Calculated properties

With r2SCAN, we obtain for tetragonal Au2Cd2Sr (I4/mmm, tetragonal) a formation energy of -0.56 eV per atom.
With r²SCAN+U, we obtain for MnRhSbO6 (P42nm) a formation energy of -1.54 eV per atom.